First-principles data

PET-OMat-S (machine-learned potential) run on Al3PAsSb (No. 156), +0.8% (11-20) biaxial strain finished: energy relative to the unstrained cell = 1.297 meV/atom, mean in-plane stress, positive in tension = 1.042 GPa
DFT (PBEsol) run on o-HfO2 (No. 29), uniaxial [100] strain of +1%, laterally clamped finished: energy relative to the unstrained cell = 1.315 meV/atom, uniaxial stress, positive in tension = 3.756 GPa
DFT (PBEsol) run on tetragonal zircon BiVO4 (No. 141), -0.8% (001) biaxial strain finished: energy relative to the unstrained cell = 1.099 meV/atom, mean in-plane stress, positive in tension = -1.570 GPa
DFT (PBEsol) run on β-HgS (No. 216), +0.5% uniaxial deformation along [001] finished: energy relative to the unstrained cell = 0.025 meV/atom, uniaxial stress, positive in tension = 0.106 GPa
r2SCAN meta-GGA run on Fr2NbSeCl5 (No. 107), +1.5% uniaxial deformation along [001] finished: energy relative to the unstrained cell = 0.169 meV/atom, uniaxial stress, positive in tension = 0.133 GPa
r2SCAN+rVV10 run on CaCd2Zn2Te5 (R3m), -0.75% uniaxial strain along [0001] finished: energy relative to the unstrained cell = 0.350 meV/atom, uniaxial stress, positive in tension = -0.446 GPa
Stillinger-Weber (force field) run on Zn5Se3STe (Cm), +2% biaxial strain in the (001) plane finished: energy relative to the unstrained cell = 6.626 meV/atom, mean in-plane stress, positive in tension = 2.230 GPa
DFT-LDA run on cubic InP (No. 216), -0.75% (110) biaxial strain finished: energy relative to the unstrained cell = 1.179 meV/atom, mean in-plane stress, positive in tension = -1.014 GPa
PET-MAD-S 1.6 (machine-learned potential) run on orthorhombic LaTaO4, +3% (100) biaxial strain finished: energy relative to the unstrained cell = 15.77 meV/atom, mean in-plane stress, positive in tension = 5.931 GPa
r2SCAN meta-GGA run on Al5AsSb4 (R3m), +1% uniaxial strain along [1-100] finished: energy relative to the unstrained cell = 0.779 meV/atom, uniaxial stress, positive in tension = 0.888 GPa
PBEsol+U run on ZnTe (F-43m), +1.5% shear strain between [001] and [110] finished: energy relative to the unstrained cell = 0.625 meV/atom, shear stress = 0.476 GPa
DFT (PBEsol) run on GeC (No. 166), -0.5% (0001) biaxial strain finished: energy relative to the unstrained cell = 0.914 meV/atom, mean in-plane stress, positive in tension = -2.295 GPa
GFN1-xTB (tight binding) run on Pd (No. 225), uniaxial [111] strain of +1.6%, laterally clamped finished: energy relative to the unstrained cell = 2.344 meV/atom, uniaxial stress, positive in tension = 2.634 GPa
DFT-LDA run on B6P2AsSb3 (No. 156), -2.4% (10-10) biaxial strain finished: energy relative to the unstrained cell = 18.41 meV/atom, mean in-plane stress, positive in tension = -8.464 GPa
r2SCAN meta-GGA run on NaRa2O6Br (No. 225), -1.5% (001) biaxial strain finished: energy relative to the unstrained cell = 3.184 meV/atom, mean in-plane stress, positive in tension = -2.378 GPa
PET-OMAD-S (machine-learned potential) run on half-Heusler YPtSb, -0.75% uniaxial deformation along [111] finished: energy relative to the unstrained cell = 0.554 meV/atom, uniaxial stress, positive in tension = -1.041 GPa
PET-MAD-S 1.6 (machine-learned potential) run on MgCd2HgSe4 (No. 121), -2.4% (001) biaxial strain finished: energy relative to the unstrained cell = 4.390 meV/atom, mean in-plane stress, positive in tension = -1.032 GPa
MACE-MPA-0+D3(BJ) (machine-learned potential) run on Mo2SSe2Te (No. 160), -2.4% (0001) biaxial strain finished: energy relative to the unstrained cell = 14.27 meV/atom, mean in-plane stress, positive in tension = -4.942 GPa
MACE-MPA-0 (machine-learned potential) run on SrNiRuGe2 (I-4m2), -1.5% biaxial strain in the (001) plane finished: energy relative to the unstrained cell = 2.650 meV/atom, mean in-plane stress, positive in tension = -1.491 GPa
DFT (PBEsol) run on 4H-SiC, -1.2% (0001) biaxial strain finished: energy relative to the unstrained cell = 5.932 meV/atom, mean in-plane stress, positive in tension = -7.553 GPa
GFN1-xTB (tight binding) run on w-BAs, +1% (10-10) biaxial strain finished: energy relative to the unstrained cell = 3.139 meV/atom, mean in-plane stress, positive in tension = 3.781 GPa
r2SCAN meta-GGA run on GaAl3PAs3 (No. 8), -1% (010) biaxial strain finished: energy relative to the unstrained cell = 2.360 meV/atom, mean in-plane stress, positive in tension = -1.715 GPa
optB86b-vdW run on Sr2SSe (No. 123), -0.75% (110) biaxial strain finished: energy relative to the unstrained cell = 1.432 meV/atom, mean in-plane stress, positive in tension = -0.998 GPa
rev-vdW-DF2 run on CdCN2 (No. 166), +1% (0001) biaxial strain finished: energy relative to the unstrained cell = 1.000 meV/atom, mean in-plane stress, positive in tension = 1.205 GPa
DFT-LDA run on Mg2AgGaSe4 (No. 121), under +2.25% shear between [100] and [001] finished: energy relative to the unstrained cell = 1.048 meV/atom, shear stress = 0.585 GPa
r2SCAN meta-GGA run on Mg2Si (Fm-3m), +1.5% shear strain between [001] and [110] finished: energy relative to the unstrained cell = 0.755 meV/atom, shear stress = 0.765 GPa
DFT (PBEsol) run on Ba2SrPbPt2O6 (No. 8), -0.8% (010) biaxial strain finished: energy relative to the unstrained cell = 1.339 meV/atom, mean in-plane stress, positive in tension = -1.691 GPa
PET-MAD-S 1.6 (machine-learned potential) run on LiAuH2 (No. 166), -3% uniaxial deformation along [0001] finished: energy relative to the unstrained cell = 2.522 meV/atom, uniaxial stress, positive in tension = -2.606 GPa
PET-MAD-S 1.6 (machine-learned potential) run on LaPtSn (No. 187), -1.2% (11-20) biaxial strain finished: energy relative to the unstrained cell = 8.956 meV/atom, mean in-plane stress, positive in tension = -1.123 GPa
rVV10 run on LuBrI2 (No. 11), +1.5% (010) biaxial strain finished: energy relative to the unstrained cell = 1.207 meV/atom, mean in-plane stress, positive in tension = 0.358 GPa
r2SCAN meta-GGA run on InAlO3 (R3m), -3.6% biaxial strain in the (11-20) plane, other dimensions held finished: energy relative to the unstrained cell = 46.31 meV/atom, mean in-plane stress, positive in tension = -19.82 GPa
Stillinger-Weber (force field) run on Cd3HgS2Te2 (No. 156), +1% uniaxial deformation along [0001] finished: energy relative to the unstrained cell = 0.653 meV/atom, uniaxial stress, positive in tension = 0.732 GPa